First-principles data

Formula & Space group & System & Theory & Result \\
\hline
LiMgPtAs & F-43m & on the lattice of LiMgPtSb & hybrid DFT (HSE06) & density of states within about 0.2 eV of the Fermi level 0.133 states/eV per atom \\
V$_{2}$Ni & Fmmm & - & MS1 & density of states within about 0.2 eV of the Fermi level 0.955 states/eV per atom; mean Fermi velocity 3.461 10⁵ m/s \\